| compound | method | remark | energy of the substitutional Re above the most stable state of Re there [eV] | energy of the pair of substitutional Re and a vacancy on Rh sites above the most stable state of Re there [eV] |
|---|---|---|---|---|
| boundary diffusion of Re in fcc Rh along the Σ11 (113)[1-10] symmetric tilt boundary | r2SCAN | this method missed its lab check | 0.00 | 1.51 |